Relaxed structures from a DFT study of these cases:
- an O vacancy with added 2 F near the interface of SiO2 on the polar faces of GaN
- an O vacancy near the interface of SiO2 on the polar faces of GaN

They can include metastable forms and reference structures, such as a clean host or a free molecule. Learned potentials proposed many of the starting structures, and made any amorphous part.

A periodic cell (F2Ga79H6N75O72Si33), relaxed in r2SCAN:
267
Lattice="11.4786 0 0 -0.4415 11.4701 0 0.483 -0.349 25.1699" pbc="T T T"
N 8.496 7.243 0.52
N 2.226 8.918 0.466
N 5.388 7.946 0.607
N 4.589 11.065 0.559
N 9.369 4.208 0.7
N 6.241 4.909 0.722
N 3.154 5.752 0.704
N 0.094 6.523 0.701
N 7.718 10.37 0.832
N 1.891 0.512 0.875
N 10.318 1.216 0.922
N 7.195 1.932 0.866
N 0.989 3.494 0.879
N 10.694 9.611 0.852
N 4.124 2.71 1.006
Ga 4.055 9.312 1.173
Ga 6.737 0.113 1.341
Ga 8.013 5.468 1.26
Ga 1.841 7.107 1.263
Ga 10.257 7.784 1.288
Ga 7.167 8.552 1.283
Ga 3.739 0.861 1.352
Ga 8.97 2.453 1.434
Ga 11.111 4.779 1.353
Ga 4.956 6.198 1.364
Ga 1.003 10.149 1.359
Ga 0.557 1.734 1.538
Ga 5.893 3.201 1.499
Ga 2.753 3.984 1.453
Ga 9.436 10.92 1.507
N 8.046 5.514 3.248
N 1.881 7.061 3.248
N 7.168 8.545 3.248
N 4.082 9.312 3.195
N 6.737 0.133 3.317
N 3.677 0.89 3.336
N 11.134 4.746 3.319
N 4.965 6.256 3.301
N 10.242 7.799 3.265
N 1.007 10.095 3.308
N 0.573 1.693 3.45
N 8.94 2.453 3.386
N 5.869 3.205 3.419
N 2.757 3.985 3.382
N 9.401 10.863 3.427
Ga 3.197 5.782 3.949
Ga 0.107 6.539 3.915
Ga 8.489 7.28 3.929
Ga 5.399 8.052 3.909
Ga 2.34 8.829 3.926
Ga 4.54 11.074 3.947
Ga 1.91 0.396 3.983
Ga 10.273 1.186 4.035
Ga 7.179 1.907 3.998
Ga 4.085 2.685 3.993
Ga 0.985 3.495 4.007
Ga 9.363 4.257 3.959
Ga 6.304 5.006 3.974
Ga 10.728 9.563 3.964
Ga 7.615 10.325 3.954
N 1.89 0.39 5.933
N 7.166 1.918 5.938
N 4.074 2.698 5.948
N 0.988 3.473 5.937
N 9.362 4.253 5.912
N 6.296 5.008 5.922
N 3.22 5.769 5.895
N 0.118 6.53 5.885
N 8.494 7.285 5.895
N 5.418 8.051 5.885
N 2.343 8.834 5.892
N 10.738 9.566 5.913
N 7.624 10.326 5.916
N 4.541 11.089 5.917
N 10.276 1.171 5.979
Ga 8.928 2.46 6.539
Ga 11.138 4.739 6.537
Ga 1.899 7.045 6.506
Ga 10.259 7.797 6.539
Ga 9.401 10.826 6.547
Ga 6.748 0.131 6.564
Ga 3.652 0.897 6.555
Ga 0.587 1.68 6.571
Ga 5.853 3.22 6.553
Ga 2.746 3.998 6.556
Ga 8.045 5.517 6.589
Ga 4.976 6.276 6.569
Ga 7.177 8.552 6.566
Ga 4.107 9.313 6.568
Ga 1.01 10.087 6.578
N 1.926 7.044 8.434
N 6.761 0.137 8.524
N 3.643 0.901 8.509
N 0.602 1.669 8.528
N 8.916 2.455 8.467
N 5.842 3.228 8.503
N 2.717 4.009 8.499
N 11.136 4.716 8.48
N 4.986 6.272 8.535
N 10.257 7.797 8.494
N 7.192 8.556 8.535
N 4.125 9.313 8.545
N 9.427 10.811 8.498
N 8.028 5.509 8.556
N 1.013 10.091 8.556
Ga 10.263 1.174 9.018
Ga 0.156 6.522 9.003
Ga 7.16 1.947 9.134
Ga 4.048 2.728 9.067
Ga 9.367 4.22 9.133
Ga 2.333 8.793 9.141
Ga 4.543 11.129 9.127
Ga 1.905 0.396 9.227
Ga 0.974 3.46 9.188
Ga 6.261 4.983 9.241
Ga 3.212 5.771 9.18
Ga 8.507 7.283 9.201
Ga 5.457 8.025 9.208
Ga 10.742 9.543 9.207
Ga 7.669 10.34 9.17
N 10.231 1.182 10.897
N 0.225 6.521 10.869
N 3.987 2.757 10.953
N 7.125 1.953 11.084
N 9.355 4.204 11.073
N 3.228 5.763 11.105
N 2.373 8.794 11.088
N 7.738 10.364 11.118
N 4.535 11.148 11.113
N 0.901 3.429 11.213
N 8.508 7.267 11.181
N 5.484 8.048 11.232
N 10.79 9.485 11.249
N 1.928 0.405 11.286
N 6.217 4.953 11.256
Ga 4.126 9.337 11.485
Ga 11.106 4.841 11.606
Ga 6.799 0.157 11.706
Ga 3.748 1.044 11.741
Ga 0.433 1.572 11.704
Ga 8.921 2.414 11.672
Ga 5.721 3.117 11.73
Ga 10.349 7.593 11.671
Ga 9.536 10.905 11.682
Ga 2.719 3.998 11.799
Ga 8.018 5.446 11.777
Ga 1.895 6.998 11.789
Ga 7.271 8.616 11.891
Ga 1.097 10.031 11.911
Ga 4.915 6.264 11.964
O 10.638 6.035 13.061
O 10.96 0.318 13.19
O 4.895 2.041 13.212
H 2.731 3.94 13.324
H 1.692 6.932 13.3
O 6.651 -0.162 13.449
O 8.944 1.991 13.438
O 8.19 5.301 13.567
O 1.5 9.756 13.649
O 7.415 8.939 13.684
O 4.819 6.365 13.793
Si 9.613 5.573 14.249
Si 9.83 0.926 14.259
Si 7.079 10.356 14.408
Si 4.975 2.415 14.817
O 8.501 11.123 14.761
O 6.079 3.623 14.889
O 3.195 8.075 14.926
Si 2.403 9.486 14.94
O 10.149 4.245 14.976
O 3.553 10.643 14.97
Si 3.962 6.665 15.132
O 3.524 2.905 15.331
O 2.842 5.483 15.339
O 9.639 6.824 15.28
O 10.601 1.677 15.467
O 0.998 3.508 15.698
O 6.108 10.23 15.715
O 5.443 1.191 15.754
Si 10.91 3.201 15.942
Si 2.515 4.017 15.94
Si 4.746 11.071 15.988
O 7.404 5.812 16.05
Si 6.805 4.287 16.181
O 1.522 9.554 16.279
Si 8.54 6.931 16.448
O 4.827 6.769 16.544
O 7.926 3.261 16.721
O 8.176 8.503 16.653
O 10.482 9.86 16.844
O 5.657 4.425 17.324
O 10.374 3.337 17.483
O 2.671 4.089 17.526
Si 0.483 9.594 17.485
Si 9.002 9.64 17.48
O 4.241 10.788 17.5
O 8.091 10.964 17.681
Si 5.314 5.924 17.866
O 9.152 6.471 17.876
Si 8.847 3.183 18.063
O 0.534 8.184 18.302
O 0.899 10.816 18.483
O 6.645 6.42 18.705
O 8.603 1.801 18.849
Si 2.782 4.867 18.918
O 4.105 5.811 18.929
Si 4.867 -0.149 19.02
Si 8.001 0.31 18.997
O 9.353 9.173 18.998
O 6.408 0.314 19.142
O 8.392 4.354 19.099
Si 8.183 5.965 19.078
O 3.969 1.188 19.231
O 1.5 5.822 19.162
Si 1.034 7.312 19.575
Si 1.155 -0.119 20.007
O 2.912 3.673 19.982
O 4.011 10.113 20.049
O 1.605 1.421 20.219
O 2.307 8.066 20.229
Si 3.092 2.096 20.258
Si 9.417 10.093 20.339
O 8.109 11.036 20.338
O 10.65 11.134 20.41
O 8.665 6.602 20.48
O 11.294 7.126 20.644
Si 2.836 9.418 20.943
O 1.617 10.475 21.016
Si 9.842 7.367 21.297
O 9.539 8.95 21.459
O 3.878 2.107 21.66
O 5.489 0.134 22.356
O 3.176 9.011 22.491
Si 4.838 1.525 22.805
O 9.807 6.78 22.842
O 2.327 5.564 23.308
O 5.781 8.751 23.278
O 5.889 2.595 23.447
O 9.813 2.242 23.615
O 8.423 4.417 23.583
O 11.14 4.576 23.585
O 5.184 5.465 23.592
O 7.177 6.591 23.612
O 0.931 7.845 23.559
Ga 5.598 10.51 23.677
O 7.744 -0.299 23.787
O 1.18 1.308 23.771
O 8.448 8.69 23.806
Si 2.192 8.793 23.801
O 9.926 10.735 23.813
Ga 6.642 4.233 23.924
Ga 0.668 6.054 23.882
Si 8.665 7.125 23.948
O 1.582 10.299 23.878
O 3.783 0.969 23.973
F 3.534 3.574 24.036
Si 9.828 3.78 24.044
F 4.013 7.28 24.018
Si 5.725 7.319 23.985
Ga 10.918 0.944 24.122
Si 3.625 5.184 24.105
Si 8.478 10.214 24.238
Si 2.338 0.347 24.29
H 7.673 1.571 25.009
H 1.484 3.045 25.029
H 11.142 9.359 25.002
H 4.642 2.4 25.161

A periodic cell (F2Ga79H6N75O72Si33), relaxed in r2SCAN:
267
Lattice="11.4786 0 0 -0.4415 11.4701 0 0.483 -0.349 25.1699" pbc="T T T"
N 2.276 8.865 0.392
N 8.477 7.236 0.508
N 3.2 5.699 0.605
N 4.607 11.127 0.588
N 9.369 4.211 0.686
N 6.238 4.909 0.699
N 0.114 6.495 0.682
N 5.429 8.051 0.662
N 10.703 9.591 0.836
N 7.73 10.384 0.841
N 1.89 0.478 0.862
N 10.313 1.211 0.91
N 7.202 1.95 0.889
N 0.97 3.474 0.907
N 4.118 2.708 0.989
Ga 8.003 5.459 1.247
Ga 1.888 7.052 1.19
Ga 4.06 9.37 1.187
Ga 4.962 6.212 1.293
Ga 10.27 7.759 1.256
Ga 7.216 8.579 1.331
Ga 1.022 10.104 1.324
Ga 6.763 0.137 1.38
Ga 3.726 0.879 1.36
Ga 8.978 2.459 1.433
Ga 2.751 3.978 1.43
Ga 11.107 4.767 1.357
Ga 0.556 1.707 1.533
Ga 5.882 3.211 1.498
Ga 9.456 10.916 1.502
N 8.05 5.513 3.237
N 1.901 7.05 3.198
N 10.252 7.789 3.24
N 4.085 9.329 3.191
N 6.749 0.136 3.339
N 3.677 0.893 3.337
N 11.136 4.742 3.317
N 4.971 6.269 3.252
N 7.189 8.552 3.273
N 1.019 10.078 3.28
N 0.579 1.681 3.444
N 8.95 2.454 3.385
N 5.868 3.209 3.418
N 2.762 3.985 3.365
N 9.414 10.86 3.422
Ga 3.212 5.781 3.922
Ga 0.126 6.536 3.888
Ga 8.506 7.272 3.927
Ga 5.405 8.054 3.891
Ga 2.346 8.814 3.906
Ga 10.739 9.552 3.946
Ga 1.912 0.382 3.973
Ga 10.28 1.184 4.033
Ga 7.186 1.919 4
Ga 4.085 2.689 3.989
Ga 0.992 3.489 3.991
Ga 9.366 4.259 3.956
Ga 6.302 5.017 3.953
Ga 7.631 10.331 3.97
Ga 4.543 11.084 3.953
N 1.894 0.384 5.923
N 7.17 1.922 5.937
N 4.076 2.698 5.941
N 0.993 3.469 5.924
N 9.365 4.253 5.908
N 6.298 5.012 5.906
N 3.227 5.769 5.873
N 0.128 6.53 5.864
N 8.503 7.283 5.89
N 5.422 8.053 5.87
N 2.349 8.829 5.873
N 10.745 9.563 5.897
N 7.632 10.329 5.923
N 4.545 11.091 5.916
N 10.28 1.17 5.976
Ga 3.652 0.897 6.549
Ga 8.933 2.46 6.535
Ga 5.855 3.225 6.543
Ga 2.749 4 6.542
Ga 11.144 4.739 6.521
Ga 1.906 7.041 6.492
Ga 10.269 7.794 6.527
Ga 9.412 10.823 6.545
Ga 6.753 0.135 6.563
Ga 0.593 1.678 6.562
Ga 8.046 5.516 6.58
Ga 4.979 6.278 6.556
Ga 7.182 8.55 6.557
Ga 4.11 9.311 6.557
Ga 1.016 10.08 6.567
N 1.929 7.043 8.421
N 6.763 0.138 8.52
N 3.644 0.9 8.501
N 0.606 1.668 8.519
N 8.918 2.454 8.462
N 5.843 3.229 8.493
N 2.719 4.01 8.486
N 11.139 4.715 8.466
N 8.03 5.509 8.546
N 4.987 6.272 8.523
N 10.261 7.796 8.482
N 7.194 8.556 8.525
N 4.126 9.312 8.534
N 1.016 10.088 8.546
N 9.433 10.809 8.494
Ga 10.266 1.173 9.011
Ga 0.159 6.52 8.992
Ga 7.161 1.947 9.127
Ga 4.049 2.728 9.056
Ga 9.37 4.221 9.123
Ga 2.336 8.792 9.133
Ga 4.544 11.128 9.119
Ga 1.908 0.394 9.219
Ga 0.976 3.46 9.176
Ga 6.262 4.984 9.23
Ga 3.214 5.771 9.168
Ga 8.509 7.283 9.19
Ga 5.458 8.025 9.198
Ga 10.746 9.54 9.2
Ga 7.671 10.339 9.163
N 10.231 1.182 10.89
N 3.986 2.757 10.942
N 0.225 6.519 10.858
N 7.123 1.952 11.077
N 9.355 4.203 11.062
N 3.226 5.764 11.092
N 2.373 8.794 11.082
N 7.738 10.364 11.113
N 4.534 11.147 11.103
N 0.901 3.429 11.201
N 6.215 4.952 11.244
N 8.508 7.268 11.17
N 5.484 8.047 11.221
N 10.79 9.483 11.241
N 1.928 0.403 11.279
Ga 4.127 9.337 11.477
Ga 11.105 4.84 11.597
Ga 6.797 0.156 11.7
Ga 3.747 1.045 11.735
Ga 0.434 1.572 11.693
Ga 8.92 2.413 11.663
Ga 5.718 3.116 11.72
Ga 10.349 7.592 11.662
Ga 9.536 10.903 11.675
Ga 2.718 3.998 11.786
Ga 8.016 5.447 11.761
Ga 1.894 6.996 11.779
Ga 7.269 8.615 11.884
Ga 1.095 10.03 11.908
Ga 4.914 6.263 11.951
O 10.632 6.036 13.05
O 10.953 0.313 13.184
O 4.882 2.032 13.201
H 2.732 3.94 13.311
H 1.683 6.928 13.288
O 6.639 -0.167 13.441
O 8.933 1.983 13.426
O 8.18 5.303 13.552
O 7.399 8.934 13.68
O 1.481 9.762 13.651
O 4.809 6.356 13.779
Si 9.819 0.92 14.25
Si 9.603 5.573 14.235
Si 7.066 10.352 14.403
Si 4.96 2.41 14.806
O 8.49 11.117 14.752
O 6.063 3.62 14.866
O 3.185 8.073 14.894
Si 2.391 9.483 14.935
O 10.132 4.24 14.957
O 3.539 10.642 14.973
Si 3.945 6.661 15.111
O 3.508 2.903 15.319
O 2.824 5.481 15.32
O 9.627 6.821 15.268
O 10.584 1.672 15.459
O 5.427 1.191 15.75
O 0.98 3.503 15.671
O 6.096 10.232 15.712
Si 10.893 3.199 15.926
Si 2.495 4.015 15.92
O 7.381 5.819 16.027
Si 4.733 11.071 15.99
Si 6.784 4.293 16.158
O 1.524 9.532 16.286
Si 8.523 6.931 16.432
O 4.802 6.772 16.526
O 8.175 8.507 16.644
O 7.907 3.269 16.699
O 10.488 9.857 16.845
O 5.63 4.426 17.295
O 10.355 3.341 17.466
O 2.633 4.089 17.507
Si 0.484 9.572 17.491
Si 9.007 9.636 17.476
O 4.229 10.786 17.502
O 8.098 10.962 17.673
Si 5.281 5.92 17.846
O 9.125 6.463 17.86
Si 8.825 3.187 18.042
O 0.512 8.152 18.292
O 0.912 10.777 18.506
O 6.612 6.417 18.68
O 8.581 1.804 18.826
Si 2.754 4.853 18.906
O 4.069 5.806 18.903
Si 4.872 -0.189 19.034
Si 8.003 0.305 18.987
O 9.354 9.172 18.996
O 6.412 0.274 19.139
O 8.363 4.351 19.082
Si 8.146 5.96 19.056
O 1.464 5.791 19.176
O 3.98 1.146 19.283
Si 0.998 7.285 19.576
Si 1.177 -0.151 20.03
O 2.901 3.648 19.954
O 4.024 10.047 20.038
O 1.612 1.394 20.24
O 2.273 8.039 20.222
Si 3.093 2.084 20.274
Si 9.419 10.087 20.341
O 8.132 11.056 20.331
O 10.676 11.093 20.442
O 8.617 6.604 20.455
O 11.249 7.116 20.641
Si 2.847 9.367 20.943
O 1.659 10.459 21.037
Si 9.79 7.357 21.284
O 9.492 8.94 21.462
O 3.872 2.157 21.683
O 5.487 0.135 22.277
O 3.171 8.918 22.489
Si 4.816 1.493 22.791
O 9.707 6.761 22.819
O 5.072 4.89 23.301
O 2.385 5.607 23.286
O 5.803 9.023 23.334
O 11.115 4.587 23.547
O 9.802 2.251 23.603
O 5.916 2.389 23.58
O 8.387 4.438 23.599
O 7.043 6.632 23.632
O 0.889 7.812 23.552
O 7.818 -0.194 23.82
O 1.164 1.272 23.765
F 4.373 7.101 23.846
O 8.386 8.684 23.825
Si 2.16 8.755 23.77
O 9.942 10.701 23.812
Ga 5.626 10.756 23.755
O 3.774 0.863 23.933
Ga 6.599 4.115 23.901
Ga 0.71 6.008 23.866
Si 8.594 7.101 23.941
O 1.547 10.253 23.865
Si 9.809 3.791 24.03
Si 3.64 4.954 23.988
Ga 10.894 0.935 24.107
F 3.197 3.393 24.087
Si 5.852 7.656 24.075
Si 8.48 10.22 24.244
Si 2.316 0.3 24.274
H 7.675 1.57 25.033
H 11.138 9.35 24.987
H 4.67 2.379 25.143
H 1.471 3.027 25.059

A periodic cell (F2Ga79H6N75O72Si33), relaxed in HSE06:
267
Lattice="11.4786 0 0 -0.4415 11.4701 0 0.483 -0.349 25.1699" pbc="T T T"
N 2.284 8.87 0.41
N 8.483 7.243 0.52
N 3.208 5.708 0.626
N 4.612 11.133 0.607
N 9.376 4.217 0.704
N 6.243 4.913 0.715
N 0.121 6.5 0.704
N 5.435 8.057 0.681
N 1.898 0.482 0.879
N 10.317 1.218 0.927
N 7.207 1.955 0.908
N 0.979 3.479 0.924
N 10.709 9.597 0.853
N 7.734 10.387 0.863
N 4.123 2.714 1.003
Ga 1.894 7.059 1.207
Ga 4.066 9.375 1.202
Ga 8.008 5.465 1.256
Ga 4.97 6.218 1.308
Ga 10.277 7.765 1.27
Ga 7.222 8.582 1.344
Ga 1.028 10.108 1.337
Ga 6.767 0.142 1.396
Ga 3.732 0.886 1.376
Ga 8.983 2.465 1.447
Ga 2.759 3.984 1.444
Ga 11.114 4.771 1.372
Ga 0.561 1.712 1.543
Ga 5.886 3.216 1.512
Ga 9.462 10.922 1.515
N 8.054 5.519 3.247
N 1.906 7.056 3.213
N 4.09 9.334 3.204
N 11.141 4.748 3.33
N 4.976 6.275 3.265
N 10.256 7.794 3.253
N 7.193 8.556 3.285
N 1.025 10.083 3.292
N 6.754 0.141 3.353
N 3.681 0.899 3.351
N 8.954 2.46 3.398
N 5.872 3.215 3.43
N 2.767 3.991 3.378
N 9.419 10.865 3.434
N 0.583 1.686 3.454
Ga 3.217 5.787 3.932
Ga 0.13 6.541 3.898
Ga 8.51 7.277 3.937
Ga 5.41 8.06 3.902
Ga 2.351 8.82 3.917
Ga 1.916 0.387 3.981
Ga 10.285 1.189 4.041
Ga 7.19 1.925 4.009
Ga 4.089 2.695 3.999
Ga 0.997 3.494 4
Ga 9.37 4.265 3.965
Ga 6.307 5.023 3.961
Ga 10.744 9.558 3.955
Ga 7.636 10.335 3.978
Ga 4.548 11.089 3.963
N 1.897 0.389 5.929
N 7.173 1.928 5.944
N 4.08 2.703 5.95
N 0.997 3.475 5.931
N 9.368 4.259 5.915
N 6.302 5.018 5.912
N 3.23 5.775 5.881
N 0.131 6.535 5.872
N 8.507 7.288 5.897
N 5.425 8.058 5.879
N 2.353 8.834 5.882
N 10.748 9.567 5.905
N 7.636 10.334 5.93
N 4.548 11.096 5.925
N 10.284 1.175 5.983
Ga 8.937 2.466 6.538
Ga 5.858 3.232 6.548
Ga 2.752 4.006 6.547
Ga 11.147 4.745 6.526
Ga 1.909 7.046 6.498
Ga 10.272 7.799 6.533
Ga 9.415 10.828 6.548
Ga 6.756 0.14 6.565
Ga 3.655 0.902 6.553
Ga 0.596 1.683 6.566
Ga 8.049 5.521 6.586
Ga 4.983 6.283 6.561
Ga 7.186 8.555 6.562
Ga 4.113 9.316 6.564
Ga 1.019 10.086 6.571
N 1.928 7.048 8.426
N 6.766 0.143 8.521
N 3.646 0.906 8.504
N 0.608 1.673 8.522
N 8.921 2.459 8.464
N 5.845 3.235 8.496
N 2.72 4.016 8.489
N 11.14 4.721 8.469
N 8.03 5.515 8.55
N 4.989 6.277 8.525
N 10.263 7.801 8.487
N 7.197 8.561 8.528
N 4.128 9.317 8.54
N 1.018 10.094 8.546
N 9.435 10.814 8.496
Ga 10.269 1.178 9.008
Ga 0.159 6.524 8.995
Ga 7.163 1.953 9.124
Ga 4.051 2.734 9.054
Ga 9.371 4.227 9.122
Ga 2.335 8.797 9.133
Ga 4.547 11.135 9.116
Ga 1.909 0.398 9.219
Ga 0.977 3.466 9.176
Ga 6.263 4.99 9.233
Ga 3.216 5.776 9.168
Ga 8.511 7.288 9.191
Ga 5.462 8.028 9.197
Ga 10.749 9.546 9.201
Ga 7.673 10.344 9.161
N 10.234 1.187 10.885
N 3.988 2.762 10.939
N 0.22 6.524 10.861
N 7.123 1.959 11.072
N 9.355 4.209 11.06
N 3.227 5.769 11.091
N 2.373 8.802 11.079
N 7.74 10.372 11.108
N 4.533 11.152 11.098
N 0.897 3.434 11.198
N 6.215 4.958 11.246
N 8.508 7.274 11.17
N 5.483 8.053 11.217
N 10.791 9.488 11.239
N 1.93 0.408 11.277
Ga 4.128 9.343 11.458
Ga 11.102 4.846 11.596
Ga 6.798 0.162 11.691
Ga 3.748 1.05 11.724
Ga 0.437 1.578 11.681
Ga 8.921 2.418 11.653
Ga 5.718 3.121 11.714
Ga 10.347 7.599 11.658
Ga 9.539 10.91 11.667
Ga 2.716 4.002 11.777
Ga 8.019 5.453 11.762
Ga 1.894 7.003 11.771
Ga 7.268 8.625 11.877
Ga 1.096 10.035 11.91
Ga 4.912 6.27 11.952
O 10.625 6.04 13.051
O 10.95 0.322 13.171
O 4.873 2.048 13.199
H 2.726 3.937 13.306
H 1.677 6.936 13.285
O 6.636 -0.154 13.431
O 8.945 1.993 13.414
O 8.185 5.304 13.551
O 7.39 8.955 13.669
O 1.491 9.759 13.651
O 4.786 6.375 13.779
Si 9.82 0.928 14.237
Si 9.602 5.574 14.239
Si 7.062 10.37 14.391
O 8.487 11.13 14.734
Si 4.945 2.409 14.806
O 6.051 3.613 14.887
O 3.154 8.058 14.928
Si 2.378 9.474 14.947
O 10.137 4.247 14.964
O 3.537 10.617 14.992
Si 3.928 6.654 15.118
O 3.495 2.9 15.319
O 2.815 5.469 15.312
O 9.612 6.814 15.279
O 10.583 1.676 15.448
O 5.4 1.184 15.743
O 0.972 3.497 15.684
O 6.1 10.247 15.703
Si 10.886 3.196 15.929
Si 2.485 4.011 15.923
O 7.371 5.806 16.038
Si 4.73 11.066 15.994
Si 6.774 4.283 16.175
O 1.5 9.54 16.287
Si 8.512 6.915 16.444
O 4.788 6.749 16.532
O 7.898 3.264 16.712
O 8.166 8.487 16.669
O 10.473 9.835 16.855
O 5.626 4.415 17.313
O 10.343 3.325 17.467
O 2.626 4.099 17.507
Si 0.469 9.56 17.498
Si 8.998 9.619 17.493
O 4.246 10.781 17.511
O 8.092 10.944 17.69
Si 5.273 5.909 17.855
O 9.112 6.441 17.868
Si 8.818 3.175 18.05
O 0.518 8.139 18.294
O 0.886 10.765 18.514
O 6.604 6.401 18.691
O 8.572 1.792 18.827
Si 2.75 4.844 18.913
O 4.064 5.796 18.914
Si 4.877 -0.205 19.046
Si 8.001 0.294 18.999
O 9.358 9.17 19.011
O 8.359 4.335 19.095
Si 8.137 5.942 19.065
O 6.415 0.255 19.165
O 1.461 5.779 19.196
O 3.985 1.127 19.296
Si 0.993 7.275 19.582
O 2.9 3.628 19.945
Si 1.174 -0.164 20.037
O 4.023 10.03 20.045
O 1.617 1.378 20.245
O 2.266 8.027 20.229
Si 3.097 2.069 20.277
O 8.14 11.057 20.342
Si 9.42 10.083 20.353
O 8.613 6.591 20.459
O 10.68 11.079 20.468
O 11.238 7.117 20.641
Si 2.845 9.351 20.948
O 1.661 10.445 21.033
Si 9.779 7.351 21.286
O 9.477 8.931 21.467
O 3.873 2.151 21.686
O 5.488 0.145 22.308
O 3.162 8.905 22.495
Si 4.814 1.504 22.805
O 9.695 6.768 22.823
O 5.08 4.904 23.324
O 2.395 5.622 23.312
O 5.798 9.03 23.362
O 9.818 2.266 23.62
O 5.91 2.404 23.587
O 8.391 4.444 23.625
O 11.112 4.608 23.569
O 0.894 7.819 23.585
O 7.047 6.642 23.651
O 1.166 1.267 23.794
O 8.38 8.69 23.846
Si 2.167 8.756 23.788
O 9.939 10.706 23.844
Ga 5.63 10.763 23.777
O 7.82 -0.191 23.854
Ga 6.603 4.121 23.915
Ga 0.721 6.015 23.89
F 4.383 7.107 23.87
O 1.572 10.259 23.881
O 3.774 0.882 23.95
Si 9.815 3.802 24.049
Si 3.651 4.974 24.01
Si 8.596 7.109 23.954
Ga 10.895 0.94 24.124
F 3.204 3.416 24.104
Si 5.86 7.663 24.096
Si 2.324 0.305 24.295
Si 8.48 10.223 24.271
H 11.146 9.355 25.006
H 7.681 1.57 25.055
H 1.482 3.032 25.078
H 4.672 2.381 25.158
